DFT results

Calculations on the reaction O-H* + Ru(EtCp)2 → O-Ru(EtCp)* + EtCpH (Ru(EtCp)2 = bis(ethylcyclopentadienyl)ruthenium) at a full inhibitor layer of bis(dimethylamino)dimethylsilane (bound by SiMe2(NMe2)2 + H* → SiC4H12N* + C2H7N; 2.1 per nm²), less one molecule per cell, on a-SiO2 with an OH site density of 4.1 sites/nm² (surface cell area 1.45 nm², p = 10 Pa) with transition-state theory on rev-vdW-DF2//r2SCAN+rVV10 (remark: not checked against measurements; one patch of a glass that a learned potential made; the reference layer relaxed to a lower form; the slab has a lower form; with estimated vibrations) yield a log10 k in s⁻¹ for the product desorption step at 250 °C of 7.8 and a log10 of the reactive sticking probability at 250 °C of -21.1.
Calculations on the reaction [CHO2]* + Mo(CO)6 → [CHO2]Mo(CO)5* + CO at a full inhibitor layer of HCOOH (bound by HCOOH → CHO2* + ½ H2; 7.2 per nm²), less one molecule per cell, on Mo(110) (clean surface) (surface cell area 1.54 nm², p = 10 Pa) with transition-state theory on optB88-vdW//r2SCAN+rVV10 (remark: not checked against measurements; with estimated vibrations) yield a log10 k in s⁻¹ for the product desorption step at 250 °C of 3.0 and a log10 of the reactive sticking probability at 250 °C of -14.8.
Calculations on the reaction MoO2(acac)* + H2 → MoHO2* + Hacac on Cu2O(100) with 5.6 bridging OH per nm² (a model of copper's native oxide), carrying the product of O-H* + MoO2(acac)2 → O-MoO2(acac)* + Hacac (1.43 nm² cell, gas at 10 Pa) with transition-state theory on r2SCAN+rVV10 (remark: not checked against measurements; the precursor's own reaction is doubtful) yield a log10 k in s⁻¹ for the product desorption step at 250 °C of 10.2 and a log10 of the reactive sticking probability at 250 °C of -13.2.
Calculations on the reaction [C6H6N]* + HfCl4 → Cl* + [C6H6N]HfCl3 at a full inhibitor layer of aniline (bound by aniline + OH* → C6H6N* + H2O; 4.6 per nm²) on (-111) facet of monoclinic HfO2 bearing 2.3 terminal and 2.3 bridging hydroxyl (OH) groups per square nanometer (surface cell area 1.31 nm², p = 10 Pa) with transition-state theory on ωB97M-V//r2SCAN+rVV10 (remark: not checked against measurements; with estimated vibrations) yield a log10 k in s⁻¹ for the product desorption step at 250 °C of 12.6.
With transition-state theory on r2SCAN+rVV10, we obtain for the reaction C5H13O2Si* + H2O → C5H14O3Si + H* at a full inhibitor layer of trimethoxy(propyl)silane (bound by Si(nPr)(OMe)3 + H* → SiC5H13O2* + CH4O; 2.0 per nm²) on native oxide of tungsten, modeled as amorphous WO3 with 4.1 OH per nm² (surface cell area 1.46 nm², p = 10 Pa) (remark: this method missed its lab check on layers' densities and losses; one patch of a glass that a learned potential made) a log10 k in s⁻¹ for the product desorption step at 250 °C of 9.1 and a log10 of the reactive sticking probability at 250 °C of -10.3.
With transition-state theory on ωB97M-V//r2SCAN+rVV10, we obtain for the reaction O-H* + AsH3 → O-AsH2* + H2 (with that O pulled off the surface in the product's settled form, so that the unit has no bond to the surface) on a-Al2O3 with an OH site density of 7.2 sites/nm² (surface cell area 1.11 nm², p = 10 Pa) (remark: not checked against measurements; a product has no bond to the surface, and might desorb; includes a surface proton's move; one patch of a glass that a learned potential made; the slab has a lower form) a log10 k in s⁻¹ for the product desorption step at 250 °C of 12.9.
Calculations on the reaction Ge-H* + Si2H6 → Ge-SiH2(SiH3)* + H2 on Ge(100)-(2×1), with one H on each dimer atom (1.28 nm² cell, gas at 10 Pa) with transition-state theory on HSE06-D3(BJ)//r2SCAN+rVV10 (remark: not checked against measurements; other bonds change too) yield a log10 k in s⁻¹ for the product desorption step at 250 °C of 12.6.
With transition-state theory on HSE06-D3(BJ)//r2SCAN+rVV10, we obtain for the reaction Si-H* + GeCl4 → Si-Cl* + GeHCl3 on Si(110), with one H on each top Si atom (1.25 nm² cell, gas at 10 Pa) (remark: not checked against measurements) a log10 k in s⁻¹ for the product desorption step at 250 °C of 12.9.
Calculations on the reaction [C4H10O3Si]H* + Ru(EtCp)2 → [C4H10O3Si]Ru(EtCp)* + EtCpH (Ru(EtCp)2 = bis(ethylcyclopentadienyl)ruthenium) at a full inhibitor layer of butyltrihydroxysilane (bound by Si(nBu)(OH)3 + NH2* → SiC4H11O3* + NH3; 3.4 per nm²) on amorphous Si3N4 film surface with NH2 and NH site densities of 4.3 and 4.3 nm⁻², respectively (surface cell area 1.16 nm², p = 10 Pa) with transition-state theory on rev-vdW-DF2//r2SCAN+rVV10 (remark: not checked against measurements; its edge-sharing tetrahedra may be unusually reactive; one patch of a glass that a learned potential made; the slab has a lower form; with estimated vibrations) yield a log10 k in s⁻¹ for the product desorption step at 250 °C of 12.1.
With transition-state theory on r2SCAN+rVV10, we obtain for the reaction WF5* + H2 → WHF4* + HF on disordered RuO2 layer on Ru(0001), with 3.8 OH per nm² (a model of ruthenium's native oxide), carrying the product of WF6 → WF5* + F* (with further changes of bonds) (surface cell area 1.57 nm², p = 10 Pa) (remark: not checked against measurements; one patch of a glass that a learned potential made; the precursor's own reaction is doubtful) a log10 k in s⁻¹ for the product desorption step at 250 °C of 12.3 and a log10 of the reactive sticking probability at 250 °C of -17.5.
With transition-state theory on rev-vdW-DF2//r2SCAN+rVV10, we obtain for the reaction [C4H9O3P]H* + Hf(NEtMe)4 → [C4H9O3P]Hf(NEtMe)3* + HNEtMe (Hf(NEtMe)4 = tetrakis(ethylmethylamido)hafnium) at a full inhibitor layer of butylphosphonic acid (bound by BuPO3H2 → PC4H10O3* + ½ H2; 5.4 per nm²), less one molecule per cell, on Cu(111) (clean surface) (surface cell area 1.48 nm², p = 10 Pa) (remark: not checked against measurements; a chelated product may be lower; a product has no bond to the surface, and might desorb; the reference layer relaxed to a lower form; the separated products may be too high; with estimated vibrations) a log10 k in s⁻¹ for the product desorption step at 250 °C of 11.4.
Calculations on the reaction C6H17N2Si* + H2O → SiMe2(NMe2)2 + OH* at a full inhibitor layer of bis(dimethylamino)dimethylsilane (bound by SiMe2(NMe2)2 → SiC6H17N2* + ½ H2; 1.2 per nm²) on Pt(111) (clean surface) (surface cell area 1.67 nm², p = 10 Pa) with transition-state theory on r2SCAN+rVV10 (remark: this method missed its lab check on layers' densities and losses) yield a log10 k in s⁻¹ for the product desorption step at 250 °C of 5.8 and a log10 of the reactive sticking probability at 250 °C of -14.2.